DFT results

antipolar orthorhombic (Pbca) ZrO2 with Gd on 12.5% of the cation sites and Ta on 12.5% of the cation sites, stress-free, one quasi-random Zr24Gd4Ta4O64 cell
functional: r2SCAN+rVV10
effective coordination number of Gd: 6.8
mean bond length around Gd: 2.289 Å
effective coordination number of Zr: 6.8
mean bond length around Zr: 2.152 Å
effective coordination number of Ta: 6.6
mean bond length around Ta: 2.048 Å

Gd,Nb co-doped antipolar orthorhombic Pbca ZrO2 with 12.5% Gd and 12.5% Nb on the cation sites, stress-free, one quasi-random Zr24Gd4Nb4O64 cell
functional: r2SCAN+rVV10
effective coordination number of Gd: 6.8
mean bond length around Gd: 2.290 Å
effective coordination number of Zr: 6.8
mean bond length around Zr: 2.151 Å
effective coordination number of Nb: 6.5
mean bond length around Nb: 2.047 Å

HfO2:Gd (Pca2₁, 6.25% cation-site substitution, 1.56% of O sites vacant for charge balance), (001) film at -2% biaxial strain, one quasi-random Hf30Gd2O63 cell
functional: r2SCAN+rVV10
effective coordination number of Gd: 6.4
mean bond length around Gd: 2.275 Å
effective coordination number of Hf: 6.7
mean bond length around Hf: 2.114 Å
effective coordination number of O: 3.4
mean bond length around O: 2.117 Å

orthorhombic HfO2 (Pbcn, nonpolar) doped with 3.12 cation% Gd and 1.56 anion% F, stress-free, one quasi-random Hf31GdO63F cell
functional: r2SCAN+rVV10
effective coordination number of Gd: 5.7
mean bond length around Gd: 2.251 Å
effective coordination number of Hf: 5.8
mean bond length around Hf: 2.081 Å
effective coordination number of O: 2.9
mean bond length around O: 2.082 Å

polar orthorhombic Hf0.5Zr0.5O2 (space group Pca2_1) with 3.12% of the cations replaced by Gd and 1.56% of the anions replaced by F, stress-free, one quasi-random Zr16Hf15GdO63F cell
functional: r2SCAN+rVV10
effective coordination number of Gd: 6.9
mean bond length around Gd: 2.276 Å
effective coordination number of Hf: 6.8
mean bond length around Hf: 2.134 Å
effective coordination number of Zr: 6.7
mean bond length around Zr: 2.146 Å

polar orthorhombic ZrO2 (space group Pca2_1) with 6.25% of the cations replaced by Gd and 6.25% by Ta, stress-free, one quasi-random Zr28Gd2Ta2O64 cell
functional: r2SCAN+rVV10
effective coordination number of Gd: 6.8
mean bond length around Gd: 2.292 Å
effective coordination number of Zr: 6.7
mean bond length around Zr: 2.147 Å
effective coordination number of Ta: 6.5
mean bond length around Ta: 2.044 Å

monoclinic (P21/c) ZrO2 with Gd on 6.25% of the cation sites and F on 3.12% of the anion sites, stress-free, one quasi-random Zr30Gd2O62F2 cell
functional: r2SCAN+rVV10
effective coordination number of Gd: 6.9
mean bond length around Gd: 2.274 Å
effective coordination number of Zr: 6.7
mean bond length around Zr: 2.143 Å
effective coordination number of O: 3.4
mean bond length around O: 2.149 Å

tetragonal (P42/nmc) Hf0.5Zr0.5O2 co-doped with Gd on 12.5% and Si on 6.25% of the cation sites, with compensating vacancies on 3.12% of the O sites, stress-free, one quasi-random Hf13Zr13Gd4Si2O62 cell
functional: r2SCAN+rVV10
remark: the tetragonal cell is distorted, and is tetragonal only on average
effective coordination number of Gd: 7.5
mean bond length around Gd: 2.343 Å
effective coordination number of Hf: 6.6
mean bond length around Hf: 2.136 Å
effective coordination number of Zr: 6.5
mean bond length around Zr: 2.142 Å

oxygen-deficient antipolar Pbca Hf0.5Zr0.5O2 with cation fractions of 6.25% Gd and 6.25% Ga compensated by vacancies at 3.12% of the oxygen positions, stress-free, one quasi-random Hf14Zr14Gd2Ga2O62 cell
functional: r2SCAN+rVV10
effective coordination number of Gd: 6.8
mean bond length around Gd: 2.318 Å
effective coordination number of Hf: 6.7
mean bond length around Hf: 2.129 Å
effective coordination number of Zr: 6.5
mean bond length around Zr: 2.135 Å

ZrO2:Gd (12.5 cat%) in the monoclinic P21/c phase with compensating V_O on 3.12% of sites, stress-free, one quasi-random Zr28Gd4O62 cell
functional: r2SCAN+rVV10
effective coordination number of Gd: 6.7
mean bond length around Gd: 2.313 Å
effective coordination number of Zr: 6.5
mean bond length around Zr: 2.137 Å
effective coordination number of O: 3.4
mean bond length around O: 2.150 Å

Gd-doped tetragonal (P42/nmc) HfO2 with Gd on 12.5% of cation sites and compensating vacancies on 3.12% of O sites, clamped to the polar phase's (001) plane at 0% biaxial strain, in its own lowest orientation, one quasi-random Hf28Gd4O62 cell
functional: r2SCAN+rVV10
remark: the tetragonal cell is distorted, and is tetragonal only on average
effective coordination number of Gd: 7.4
mean bond length around Gd: 2.356 Å
effective coordination number of Hf: 6.5
mean bond length around Hf: 2.128 Å
effective coordination number of O: 3.3
mean bond length around O: 2.147 Å

oxygen-deficient antipolar Pbca HfO2 with cation fractions of 12.5% Gd and 6.25% Ce compensated by vacancies at 3.12% of the oxygen positions, stress-free, one quasi-random Hf26Gd4Ce2O62 cell
functional: r2SCAN+rVV10
effective coordination number of Gd: 6.9
mean bond length around Gd: 2.326 Å
effective coordination number of Hf: 6.6
mean bond length around Hf: 2.132 Å
effective coordination number of Ce: 7.5
mean bond length around Ce: 2.316 Å